Within r²SCAN, the Mg2Pd2In3 (100) surface (C2/m, #12) (slab thickness = 13.7 Å) is found to have an average nearest-neighbor distance of 2.695 Å, a slab thickness d between the centres of the outermost atoms of 12.23 Å and a minimum atomic pair distance r_min of 2.611 Å.